Simulation summary

CaMg2Ag in No. 63; DFT (r2SCAN); ε″ (interband, 3 eV): 3.3; ε″ (interband, 5 eV): 2.2
C4H18CaCl2O8 in No. 15; r²SCAN+rVV10; electron band mass: 0.75 mₑ